DFT results

| Compound | Case | Method | Remark | Result |
|---|---|---|---|---|
| Si in place of Hf paired with a vacancy of O at the 180° domain wall on (010) in polar orthorhombic (Pca21) HfO2 | with the tetragonal pattern reversed and the polar layers in register, which is locally Pbca, charge 0, defect at (0, 0, 0) and (0.25, -0.25, -0.25) of the non-polar parent's cell, 3-fold O site, one defect per 53 Å² of wall | r²SCAN on r²SCAN+rVV10 geometries | not checked against measurements; the defect partly reverses its neighbours | binding energy to the wall (positive if they attract) -0.023 eV; size of its energy difference between the two domains 0.038 eV |
| N dopant on the O site at the 180° (100) domain wall in orthorhombic Pca2_1 Hf0.5Zr0.5O2 | with the tetragonal pattern reversed and the polar layers in register, cations ordered in planes that alternate along c, charge -1, defect at (0.25, 0.25, 0.25) of the non-polar parent's cell, 4-fold O site, one defect per 51 Å² of wall | r²SCAN+rVV10 | not checked against measurements; a lower state, in which the wall leaves or distant rows reverse, isn't counted; uncorrected for its images' field, which can attract the wall | binding energy to the wall (positive if they attract) -0.021 eV |
| Sc_Al at the 180° (10-10) domain wall in wurtzite AlN | inversion boundary IDB* with zigzag structure, defect with q = 0, periodic wall area 185 Å² per defect | PBEsol on r²SCAN+rVV10 geometries | not checked against measurements | binding energy to the wall (positive if they attract) 0.095 eV; size of its energy difference between the two domains 0.000 eV |
| Ti in place of Zn at the 180° domain wall on (21-30) in wurtzite ZnO | an IDB* with a kink every 2½ cells, whose step moves those kinks, charge +2, one defect per 89 Å² of wall | HSE06 on r²SCAN+rVV10 geometries | not checked against measurements; uncorrected for its images' field, which can attract the wall | binding energy to the wall (positive if they attract) 0.147 eV; size of its energy difference between the two domains 0.001 eV |
| a proton bound to O at the 180° domain wall on (010) in polar orthorhombic (Pca21) HfO2 | with the tetragonal pattern kept and the polar layers in register, charge +1, defect at (0.25, 0.75, 0.25) of the non-polar parent's cell, 3-fold O site, one defect per 53 Å² of wall | HSE06 on r²SCAN+rVV10 geometries | not checked against measurements; the proton changes its anion as the wall passes; a lower form on the path isn't counted; uncorrected for its images' field, which can attract the wall | binding energy to the wall (positive if they attract) -0.007 eV |
| Al_Zr–V_O complex at the 180° (010) domain wall in orthorhombic Pca2_1 ZrO2 | no sign change of the tetragonal order parameter at the wall, polar sheets in register, charge +1 defect at (x, y, z) = (0, 0, 0) and (-0.25, -0.25, 0.25) of the nonpolar parent cell, 3-fold O site, one such defect every 54 Å² of wall | r²SCAN+rVV10 | not checked against measurements; the wall slides freely from some places; uncorrected for its images' field, which can attract the wall | binding energy to the wall (positive if they attract) 1.015 eV |
| vacancy of oxygen at the 180-degree domain wall on (110) in polar orthorhombic (Pca21) Hf0.5Zr0.5O2 | with the tetragonal pattern reversed and the polar layers in register, cations ordered in planes that alternate along c, charge +2, defect at (0.25, 0.75, 0.25) of the non-polar parent's cell, 3-fold O site, one defect per 74 Å² of wall | LDA on r²SCAN+rVV10 geometries | not checked against measurements; uncorrected for its images' field, which can attract the wall | binding energy to the wall (positive if they attract) 0.746 eV; size of its energy difference between the two domains 0.000 eV |
| Sr substituting for Pb at the 180° domain wall on (100) in tetragonal PbTiO3 | epitaxially strained to SrTiO3 (a and b fixed), charge state q = 0, defect at fractional coordinates (0, 0, 0) of the non-polar parent cell, one defect per 65 Å² of wall | PBEsol on r²SCAN+rVV10 geometries | not checked against measurements | binding energy to the wall (positive if they attract) 0.101 eV; size of its energy difference between the two domains 0.001 eV |
| Al_Hf–V_O complex at the 180° (010) domain wall in orthorhombic Pca2_1 HfO2 | opposite sign of tetragonal distortion in the two domains, no polar-layer offset, local Pbca structure, defect of charge +1 at fractional coordinates (0, 0, 0) and (-0.25, -0.25, 0.25) of the paraelectric parent, 3-coordinated oxygen site, wall area 53 Å² per defect | PBEsol on r²SCAN+rVV10 geometries | not checked against measurements; the wall slides freely from some places; uncorrected for its images' field, which can attract the wall | binding energy to the wall (positive if they attract) -0.006 eV |
| Be_Zn at the 180° (21-30) domain wall in wurtzite ZnO | stepped IDB* (a kink each 2½ cells), propagating through movement of those kinks, net defect charge 0, one defect in each 89 Å² of wall | PBEsol on r²SCAN+rVV10 geometries | not checked against measurements | binding energy to the wall (positive if they attract) 0.093 eV; size of its energy difference between the two domains 0.000 eV |
| La in place of Hf at the 180° domain wall on (010) in polar orthorhombic (Pca21) HfO2 | with the tetragonal pattern kept and the polar layers in register, at -1% biaxial strain across the polar axis, charge -1, defect at (0, 0, 0) of the non-polar parent's cell, one defect per 53 Å² of wall | LDA on r²SCAN+rVV10 geometries | not checked against measurements; the wall slides freely from some places; uncorrected for its images' field, which can attract the wall | binding energy to the wall (positive if they attract) 0.302 eV |
| Zr_Al at the 180° (10-10) domain wall in wurtzite AlN | inversion boundary IDB* with zigzag structure, defect with q = +1, periodic wall area 93 Å² per defect | LDA on r²SCAN+rVV10 geometries | not checked against measurements; uncorrected for its images' field, which can attract the wall | binding energy to the wall (positive if they attract) 0.036 eV; size of its energy difference between the two domains 0.000 eV |
| F dopant on the O site at the 180° (010) domain wall in orthorhombic Pca2_1 Hf0.5Zr0.5O2 | tetragonal distortion pattern retained, polar layers in registry, alternating cation planes along [001], q = +1, defect at fractional coordinates (0.25, 0.75, 0.25) of the nonpolar parent, 3-coordinate O site, 53 Å² of wall per defect | r²SCAN+rVV10 | not checked against measurements; uncorrected for its images' field, which can attract the wall | binding energy to the wall (positive if they attract) 0.001 eV; size of its energy difference between the two domains 0.008 eV |
| Sc substituting for Al paired with O substituting for N at the 180° domain wall on (21-30) in wurtzite AlN | IDB* wall with one kink per 2.5 unit cells, moving by kink propagation, q = +1, defect sites (0.333, 0.667, 0) and (0.667, 0.333, 0) in the non-polar parent cell, wall area per defect 82 Å² | r²SCAN+rVV10 | not checked against measurements; uncorrected for its images' field, which can attract the wall | binding energy to the wall (positive if they attract) 0.222 eV; size of its energy difference between the two domains 0.000 eV |
| Al_Hf–V_O complex at the 180° (010) domain wall in orthorhombic Pca2_1 Hf0.5Zr0.5O2 | with the tetragonal pattern reversed and the polar layers in register, which is locally Pbca, cations ordered in planes that alternate along c, charge +1, defect at (0, 0, 0) and (0.25, -0.25, 0.25) of the non-polar parent's cell, 3-fold O site, one defect per 53 Å² of wall | HSE06 on r²SCAN+rVV10 geometries | not checked against measurements; uncorrected for its images' field, which can attract the wall | binding energy to the wall (positive if they attract) -0.002 eV; size of its energy difference between the two domains 0.000 eV |
| a vacancy of Ga at the 180° domain wall on (10-10) in wurtzite GaN | the zigzag inversion boundary IDB*, charge -3, one defect per 99 Å² of wall | r²SCAN+rVV10 | not checked against measurements; uncorrected for its images' field, which can attract the wall | binding energy to the wall (positive if they attract) 0.640 eV; size of its energy difference between the two domains 0.000 eV |